DFT results

trigonal Co2Al2Ge (P-3m1), neutral cobalt self-interstitial, 30-atom simulation cell; GGA-PBEsol; near-Fermi-level density of states (DOS, window half-width ≈ 0.4 eV): 0.529 states/eV per atom
cubic Mg4Nb4Fe3RuNi4 (P-43m); r²SCAN; near-Fermi-level density of states (DOS, window half-width ≈ 0.4 eV): 0.761 states/eV per atom; enthalpy of mixing ΔH_mix from the F-43m end members MgNbRuNi and MgNbFeNi: 3.321 meV/atom
(100) tetragonal Zr2Ni2Sn surface (P4_2/mnm), 3.5 Å thick layer; PBEsol+DMFT; largest paramagnetic-state d-shell local moment at long times: 0.076 Bohr magnetons; maximum short-time (τ = 0) d-shell moment: 1.043 Bohr magnetons; effective mass enhancement: 1.104
hexagonal CaAu2Al (P6_3/mmc), nickel atom occupying a gold lattice site, dopant: Ni, 6.25%; r2SCAN+rVV10; near-Fermi-level density of states (DOS, window half-width ≈ 0.4 eV): 0.386 states/eV per atom
ZrTiSi (P4/nmm), (100) surface, 9.4 Å film; GGA-PBEsol; work function: 3.81 eV
orthorhombic MgCuSiO4 (Imma); MACE-MPA-0 (machine-learned potential); Debye characteristic temperature from elastic data: 600.1 K
G-phase MnAl12, antimony atom occupying a manganese lattice site, 1 in every 4 substituted; GGA-PBEsol; near-Fermi-level density of states (DOS, window half-width ≈ 0.4 eV): 0.398 states/eV per atom
cubic HfGa7 (Fm-3m), tin atom occupying a gallium lattice site (next to 12 Ga), 1 in every 28 substituted; GGA-PBEsol; ΔE_sub: 0.49 eV